With PBEsol, we obtain for In substituting for Ge in diamond-cubic Ge in Fd-3m (1 in 32) a density of electronic states g(E) within roughly 0.4 eV on either side of the Fermi level of 0.111 states/eV per atom.

Calculations on SrAuSi3 in No. 107 (biaxially strained by +0.75% in the ordered crystal's own (001) plane) with optB86b-vdW yield a density of electronic states g(E) within roughly 0.4 eV on either side of the Fermi level of 0.259 states/eV per atom.

Calculations on Ga4C in No. 166 with r²SCAN yield a density of electronic states g(E) within roughly 0.4 eV on either side of the Fermi level of 0.250 states/eV per atom.

Calculations on a neutral vacant Ta site (VTa) in WTaO4 in No. 113 (simulation box of 24 atoms) with SCAN yield a density of electronic states g(E) within roughly 0.4 eV on either side of the Fermi level of 0.336 states/eV per atom.

Calculations on Hf2Zr2WC5 in No. 166 with PBE yield a density of electronic states g(E) within roughly 0.4 eV on either side of the Fermi level of 0.227 states/eV per atom.

With PBEsol, we obtain for ScZrCu2 in No. 123 a density of electronic states g(E) within roughly 0.4 eV on either side of the Fermi level of 1.043 states/eV per atom.

With r²SCAN, we obtain for NbAsI in No. 8 a density of electronic states g(E) within roughly 0.4 eV on either side of the Fermi level of 0.518 states/eV per atom.

Calculations on a Pb atom occupying a Sb lattice site (PbSb) in SbGaSe2Te in No. 160 (1 out of 7) with PBE+D3(BJ) yield a density of electronic states g(E) within roughly 0.4 eV on either side of the Fermi level of 0.185 states/eV per atom.

With optB88-vdW, we obtain for As substituting for Se (next to 3 Ti) in TiPtSe4 in P-3m1 (6.25% As) a density of electronic states g(E) within roughly 0.4 eV on either side of the Fermi level of 0.251 states/eV per atom.

Calculations on an O atom occupying a C lattice site (OC) (next to 6 Mo) in WMo3C4 in No. 194 (1 out of 16) with PW91 yield a density of electronic states g(E) within roughly 0.4 eV on either side of the Fermi level of 0.306 states/eV per atom.

Calculations on a Cl atom occupying a N lattice site (ClN) (next to 1 Ti and 5 Zr) in HfZr2Ti2N5 in No. 139 (x_Cl = 20%) with AM05 (remark: doubtful: the average over energy may be far from the value at the Fermi level itself, and can even change the other way) yield a density of electronic states g(E) within roughly 0.4 eV on either side of the Fermi level of 0.389 states/eV per atom.

Calculations on O substituting for C (site 1 of 3) in TiW3Al2C2 in P-3m1 (8.33% O) with PBE yield a density of electronic states g(E) within roughly 0.4 eV on either side of the Fermi level of 0.494 states/eV per atom.

Calculations on a neutral C vacancy in Ge4SiC in P3m1 (24-atom cell) with GFN1-xTB (tight binding) yield a density of electronic states g(E) within roughly 0.4 eV on either side of the Fermi level of 0.308 states/eV per atom.

Calculations on RuTi in No. 166 with LDA yield a density of electronic states g(E) within roughly 0.4 eV on either side of the Fermi level of 0.293 states/eV per atom.

Calculations on VRuNb2O8 in No. 71 with PBEsol (remark: doubtful) yield a density of electronic states g(E) within roughly 0.4 eV on either side of the Fermi level of 0.507 states/eV per atom, a DOS spin polarization near E_F of 58.79 %, a maximum site-projected spin moment of 1.146 μ_B and a mixing energy relative to RuNbO4 and VNbO4 in the Cmmm structure of -8.614 meV/atom.

With LDA, we obtain for LaIn in No. 139 a density of electronic states g(E) within roughly 0.4 eV on either side of the Fermi level of 0.917 states/eV per atom.

Calculations on an Au atom occupying a Ru lattice site (AuRu) in RuPtCoAl3 in No. 99 (1 out of 4) with PBEsol yield a density of electronic states g(E) within roughly 0.4 eV on either side of the Fermi level of 0.374 states/eV per atom and a maximum site-projected spin moment of 0.617 μ_B.

Calculations on neutral B at an interstitial site (B_{i}) in NbRu3Al2 in No. 65 (simulation box of 24 atoms) with rev-vdW-DF2 yield a density of electronic states g(E) within roughly 0.4 eV on either side of the Fermi level of 0.197 states/eV per atom.

Calculations on YTaW4 in No. 216 with PBEsol yield a density of electronic states g(E) within roughly 0.4 eV on either side of the Fermi level of 0.479 states/eV per atom.

With PBE+D3, we obtain for a neutral Li-on-Ag antisite in Li2AgIn2 in R3m (35-atom cell) a density of electronic states g(E) within roughly 0.4 eV on either side of the Fermi level of 0.219 states/eV per atom.

Calculations on a neutral N interstitial in Zr2InC MAX phase in P63/mmc (32-atom cell) with PBE yield a density of electronic states g(E) within roughly 0.4 eV on either side of the Fermi level of 0.357 states/eV per atom.

Calculations on an As atom occupying a S lattice site (AsS) (4-fold site) in hexagonal copper monosulfide (x_As = 16.7%) with TPSS yield a density of electronic states g(E) within roughly 0.4 eV on either side of the Fermi level of 0.333 states/eV per atom.

Calculations on a Sc atom occupying a Ti lattice site (Sc_{Ti}) (site 1 of 2) in Ti3VO8 in No. 65 (1 out of 6) with vdW-DF-cx (remark: doubtful) yield a density of electronic states g(E) within roughly 0.4 eV on either side of the Fermi level of 0.203 states/eV per atom and a DOS spin polarization near E_F of 70.15 %.

With PBEsol, we obtain for a P atom occupying a Ge lattice site (PGe) (site 3 of 3) in SnSi4C2Ge3 in No. 8 (1 out of 9) a density of electronic states g(E) within roughly 0.4 eV on either side of the Fermi level of 0.107 states/eV per atom.

With PBEsol, we obtain for NbCrN2 in P3m1 a density of electronic states g(E) within roughly 0.4 eV on either side of the Fermi level of 0.585 states/eV per atom, a DOS spin polarization near E_F of -11.62 % and a maximum site-projected spin moment of 1.142 μ_B.

Calculations on a neutral vacant Se site (VSe) in NbWS2Se2 in No. 187 (simulation box of 24 atoms) with GFN1-xTB (tight binding) yield a density of electronic states g(E) within roughly 0.4 eV on either side of the Fermi level of 0.473 states/eV per atom.

With PBE, we obtain for a Sb atom occupying a Ge lattice site (SbGe) in Sn2CGe in No. 156 (1 out of 9) a density of electronic states g(E) within roughly 0.4 eV on either side of the Fermi level of 0.259 states/eV per atom.

Calculations on a vanadium atom occupying a Ta lattice site in TaFe2 in No. 227 (1 out of 8) with PBEsol (remark: doubtful) yield a density of electronic states g(E) within roughly 0.4 eV on either side of the Fermi level of 1.280 states/eV per atom, a DOS spin polarization near E_F of -9.83 %, a net spin magnetic moment per cell of 16.77 μ_B and a maximum site-projected spin moment of 1.290 μ_B.

With revPBE, we obtain for WMoTe4 in Pmn21 a density of electronic states g(E) within roughly 0.4 eV on either side of the Fermi level of 0.323 states/eV per atom.

With PBEsol, we obtain for Al substituting for Si (site 2 of 4) in SiSn in P3m1 (6.25% Al) (remark: doubtful) a density of electronic states g(E) within roughly 0.4 eV on either side of the Fermi level of 0.152 states/eV per atom.

Calculations on neutral interstitial Se (Se_{i}) in CdSnSeTe in No. 160 (simulation box of 28 atoms) with PBE yield a density of electronic states g(E) within roughly 0.4 eV on either side of the Fermi level of 0.148 states/eV per atom.

With r²SCAN+rVV10, we obtain for RhAsSe3 in No. 12 a density of electronic states g(E) within roughly 0.4 eV on either side of the Fermi level of 0.146 states/eV per atom.